First-principles data

CCSD(T)//ωB97X-D3(BJ) run on gaseous SbH2(SiMe3), name: dihydrido(trimethylsilyl)antimony (remark: not checked against measurements) finished: vertical IE = 8.53 eV, adiabatic ionisation energy = 7.89 eV
r2SCAN+rVV10 on rescaled r2SCAN geometries run on OsAl [No. 221], fluorine interstitial defect, in 1 bar HF + 1 bar H2, provided no compound precipitates (remark: not checked against measurements) finished: log₁₀ ceq (dissolved F atoms per host atom, T = 100 °C) = -56.2, log₁₀ ceq (dissolved F atoms per host atom, T = 400 °C) = -32.9, log₁₀ ceq (dissolved F atoms per host atom, T = 800 °C) = -21.9
r2SCAN run on Si-doped antipolar orthorhombic Pbca Hf0.5Zr0.5O2 with 3.12% of the cation sites occupied by Si, fully relaxed, single Zr16Hf15SiO64 SQS (remark: not checked against measurements) finished: E − E_Pca2_1 = 3.1 meV per formula unit
r2SCAN+rVV10 run on low-quartz SiO2 (0001) surface covered with geminal silanols at 9.7 OH groups per nm², etch step (*O)SiF3 + HCl(g) + NH3(g) → *OH + NH3(g) + SiClF3(g) (HCl breaking the last Si-O back bond, with NH3 as the proton's relay; once the site has reacted with 1 HF), supercell cross-section 1.44 nm² finished: position of the slab's highest filled level prior to reaction, with the vacuum level set to zero = -8.18 eV, lowest unoccupied orbital energy of the initial slab on the absolute vacuum scale = -1.93 eV, E_HOMO of the reacted slab (E_vac = 0, any gas product removed) = -8.13 eV, vacuum-referenced energy of the slab's lowest unoccupied state after reaction and desorption of any volatile product = -1.89 eV
ωB97M-V//ωB97X-D3(BJ) run on the gas-phase dissociative ionization e⁻ + MoI5 → MoI4 + I⁺ + 2 e⁻ (remark: not checked against measurements; includes a large, rough spin-orbit shift) finished: thermochemical reaction threshold ΔE(0 K) = 10.69 eV
r2SCAN run on wurtzite-type GaN with calcium substituted on 33.3% and niobium on 16.7% of the cation sites, fully relaxed, single Ga24Ca16Nb8N48 SQS, single domain (remark: the same calculation in r2SCAN+rVV10 missed its lab check; functionals disagree widely) finished: clamped-film piezoelectric coefficient d33,f along c = 5.17 pm/V
PBEsol run on Al3Nb [No. 139], Nb randomly substituted for Al, D0₂₂ structure, 6.2 defects per 100 lattice sites, i.e. 8% of the Al sublattice finished: density = 4.93 g/cm^3, volume dilatation referred to a perfect lattice of as many sites (uncertain by no less than 0.5 percentage points) = 2.3 %
PBEsol run on pseudomorphic Ru on clean ZrN(100) (remark: the same calculation in r2SCAN+rVV10 missed its lab check on wetting) finished: wetting energy per atom for monolayer 1 (relative to unstrained bulk metal, negative if wetting is favorable) = 1.80 eV, surface energy change Δγ at 1 ML, with the film metal referenced to its bulk = 2.76 J m-2, first-layer binding energy per atom with respect to isolated gas-phase atoms (positive if bound) = 5.96 eV
r2SCAN run on α-Al2O3, substitutional magnesium impurity at the aluminum site paired with a hydrogen interstitial defect, charge state 0 (remark: such values missed their lab check, which had only other elements) finished: initial-state Al 2p ΔBE referenced to the defect-free host (1 atom, distance to defect center 2.5 Å, algebraic minimum over 2 nonequivalent sites at that distance) = -0.02 eV, initial-state ΔEB(Al 2p) w.r.t. perfect crystal (one atom at r = 2.5 Å from defect center, higher-valued of 2 site types at this r) = 0.14 eV, initial-state Al 2p core-level binding energy shift relative to the pristine crystal for an atom 2.7 Å from the defect center = -0.06 eV, initial-state Al 2p core-level binding energy shift relative to the pristine crystal for an atom 2.9 Å from the defect center = 0.14 eV, initial-state Al 2p core-level binding energy shift relative to the pristine crystal for an atom 3.6 Å from the defect center = -0.09 eV, initial-state Al 2p core-level binding energy shift relative to the pristine crystal for an atom 4.3 Å from the defect center = -0.19 eV
r2SCAN+rVV10 run on vinyltrimethylsilane adsorbed on bare Cu(111), coverage 1.14 per nm², intact finished: E_def,surf = 0.11 eV, adsorbate deformation energy = 0.53 eV, interaction energy of the strained adsorbate and surface in the distortion/interaction analysis = -1.51 eV, nonlocal vdW term of the adsorption energy = -0.56 eV
HSE06 on r2SCAN geometries run on 3C-SiC:In (F-43m, [In] = 1.8×10²¹ cm⁻³, 3.7% of Si sites), neutral dopants on a regular lattice, r2SCAN cell of the dopant-free crystal, SOC off (remark: not checked against measurements; its carriers are neither clearly free nor bound; the valence band edge is ill-defined) finished: doping-induced shift of the lowest level of the split valence band edge (minority spin) = -0.268 eV, minority-spin spectral weight of the lowest level of the split valence band edge = 58 %, doping-induced shift of the second-lowest level of the split valence band edge (minority spin) = 0.686 eV, spectral weight of the next-to-lowest minority-spin level formed by the splitting of the top of the valence band = 38 %
LAK + Boltzmann transport with a constant relaxation time run on Cu3Au-type Pd3Sn, r2SCAN-relaxed structure (remark: the same calculation in r2SCAN missed its lab check on Hall coefficients for a constant mean free path) finished: low-field ordinary Hall constant at 295 K (positive if hole-like) = 25.5 ×10⁻¹⁰ m³/C
scalar-relativistic r2SCAN run on isolated neutral Na–Ge diatomic system, zero of energy at infinitely separated atoms, lowest electronic state obtained (remark: not checked against measurements) finished: interatomic potential at 1 Å = 56.35 eV, interatomic potential at 1.1 Å = 36.28 eV, interatomic potential at 1.2 Å = 24.20 eV, interatomic potential at 1.3 Å = 16.60 eV, interatomic potential at 1.4 Å = 11.57 eV, interatomic potential at 1.5 Å = 8.077 eV
r2SCAN+rVV10 run on single CO molecule on a suspended graphene membrane with a nanopore left by one missing six-membered ring and 6 nitrogen atoms replacing the rim carbons, in the van der Waals well finished: perpendicular distance d of the centre of mass from the sheet's central plane = 2.16 Å, lateral center-of-mass offset from the defect center = 0.23 Å, angle between the line from the molecule's O to its C and the normal that points away from the sheet = 84 degrees, Bader charge of the molecule = -0.01 e, minimum C(molecule)–N(membrane) separation = 3.09 Å, minimum O(molecule)–N(membrane) separation = 3.37 Å
RPBE + Boltzmann transport run on CsCl-type LuPd (remark: the same calculation in r2SCAN missed its lab check) finished: electron mean free path λ at 295 K, from the ρλ product and the phonon-limited resistivity = 11.1 nm, current-weighted electron mean free path at 295 K = 11.4 nm
LAK + defect scattering theory run on ZrSi2 [Cmcm], Ni on Si's site, the 4c Si site whose nearest neighbor is Si at 2.60 Å (remark: not checked against measurements; may not be converged with the cell's size) finished: orientationally averaged specific residual resistivity (dilute limit) = 35.8 μΩ cm per at.%